DFT results

[r²SCAN] amorphous InGaZnO4 of low density (4.75 g/cm³), O atom (bonded to 1 In and 2 Ga; 3.76 Å from the defect) at interstitial H (charge +1; as a hydroxyl; nearest metals In at 2.5 Å, In at 2.5 Å, Zn at 2.6 Å, In at 2.7 Å and In at 2.7 Å) (remark: not checked against measurements; a learned potential made the glass; without the cell's charged background, about 0.2 eV higher per unit of positive charge; with the core hole its sign may differ): initial-state contribution to the O 1s binding energy shift from the average over O atoms in the defect-free film = 0.82 eV, initial-state O 1s core-level shift (CLS) from the same atom's binding energy in the pristine structure = 0.16 eV
[r²SCAN+rVV10//rev-vdW-DF2] H2O(ads) on Ru(10-15) (remark: the same calculation in rev-vdW-DF2 missed its lab check on binding energies): ΔG_ads (harmonic approximation, 200 °C, 10 Pa) = 0.06 eV, ΔG_ads (harmonic approximation, 300 °C, 10 Pa) = 0.27 eV, ΔG_ads (harmonic approximation, 400 °C, 10 Pa) = 0.48 eV
[rev-vdW-DF2//r²SCAN+rVV10] α-quartz SiO2(0001) with a surface F density of 9.7 nm⁻², etch step (*O)2SiF2 + HF(g) → (*O)SiF3 + *OH (HF breaking the Si-O back bond), supercell cross-section 1.44 nm² (remark: r2SCAN+rVV10 missed its lab check on barriers): E(TS) − E(adsorbed reactants) = 1.08 eV, transition-state energy relative to the separated reactants = 0.85 eV, reverse barrier = 0.85 eV
[r²SCAN] diamond cubic Si, Os_i, charge state +2 (remark: such values missed their lab check; one k-point can split like atoms by about 0.3 eV; the frozen core may make Si's shifts 10 to 20% too large): initial-state Si 2p core-level binding energy shift relative to the pristine crystal for an atom 2.4 Å from the defect center = 1.24 eV, initial-state Si 2p core-level binding-energy shift relative to the perfect crystal, averaged over 3 atoms 2.5 Å from the defect center = 1.19 eV, initial-state Si 2p core-level binding-energy shift relative to the perfect crystal, averaged over 6 atoms 2.7 Å from the defect center = 0.85 eV, initial-state Si 2p core-level binding-energy shift relative to the perfect crystal, averaged over 5 atoms 4.5 Å from the defect center = 0.56 eV
[PBE0-D3(BJ)/SMD//B3LYP-D4 with no outer waters] aqueous conversion of [Al(C6H4NO2)(H2O)4]²⁺ (octahedral, singlet, ligand bound by 1 carboxyl O and 1 ring N) to [Al(C6H5NO2)(OH)(H2O)4]²⁺ (octahedral, singlet, ligand bound by 1 carboxyl O, protonated at ring N), balanced by liquid water; ligand, in any protonation state: picolinate (remark: not checked against measurements): standard-state Gibbs free energy change (25 °C) = 21.8 kJ/mol
[rev-vdW-DF2//r²SCAN+rVV10] AlMe2Cl adsorbed on fluorinated monoclinic HfO2(001), with 7.6 bridging F per nm², undissociated, 0.95 molecules/nm² (remark: not checked against measurements; one of several forms of this termination; the surface is metastable, as it has a lower form): binding energy relative to ½ (Me2AlCl)2 in the gas phase (negative = more stable than the free molecule) = -1.18 eV
[rev-vdW-DF2//r²SCAN+rVV10] bare α-Al2O3(0001), etch step *OH + *OH → *O + H2O(g) (H2O forming from OH and a neighbouring OH; once the site has reacted with 2 HF), 1.37 nm² cell (remark: not checked against measurements; other bonds change too; the initial surface may have a lower form): reaction energy to the separated products, at the best site found = 2.05 eV
[harmonic transition-state theory on RPBE//rev-vdW-DF2] MoO2Cl2* → MoO2Cl* + Cl* on Mo(110) already carrying 5.3 × 10¹⁴ H adatoms/cm², cell cross-section 1.12 nm^2 (remark: may be too fast, as any rise to the separated fragments isn't counted): log10 of the reactive sticking coefficient at 300 °C, neglecting site blocking by the layer = 0.0
[transition-state theory on r²SCAN+rVV10] clean W(110) surface, reaction Mo(PhEt)2 → C16H19Mo* + H* (by C-H scission; Mo(PhEt)2 = bis(ethylbenzene)molybdenum) at a full inhibitor layer of acetylacetone (enol) (bound by Hacac → C5H7O2* + ½ H2; 2.7 per nm²), less one molecule per cell,, 1.48 nm² slab cell, gas phase at 10 Pa (remark: not checked against measurements; assumes that the H is carried off; with estimated vibrations): base-10 logarithm of the per-site net rate in s⁻¹ at 150 °C, assuming no competing reactions = 4.2, base-10 logarithm of the per-site net rate in s⁻¹ at 250 °C, assuming no competing reactions = 4.1, base-10 logarithm of the per-site net rate in s⁻¹ at 350 °C, assuming no competing reactions = 4.1
[transition-state theory on optB88-vdW//r²SCAN+rVV10] amorphous Si3N4 surface with 4.3 NH2 nm⁻² and 4.3 NH nm⁻², reaction N-H* + MoCl5 → N-MoCl4* + HCl at a full inhibitor layer of dichlorodimethylsilane (bound by SiMe2Cl2 + H* → SiC2H6Cl* + HCl; 2.6 per nm²), less one molecule per cell,, 1.16 nm² slab cell, gas phase at 10 Pa (remark: not checked against measurements; its edge-sharing tetrahedra may be unusually reactive; one patch of a glass that a learned potential made; the slab has a lower form; with estimated vibrations): base-10 logarithm of the per-site net rate in s⁻¹ at 250 °C, assuming no competing reactions = -0.3, base-10 logarithm of the per-site net rate in s⁻¹ at 400 °C, assuming no competing reactions = -0.7, base-10 logarithm of the per-site net rate in s⁻¹ at 550 °C, assuming no competing reactions = -0.9